HTeSe2 in C2/m by r2SCAN+rVV10 -> V/N 24.3 Å³/atom
CaLa3Ir2 in Ibam by r²SCAN -> CIELAB lightness L* 68, CIE 1976 a* coordinate 9, colour coordinate b* -1, chroma in the CIE L*a*b* colour space 9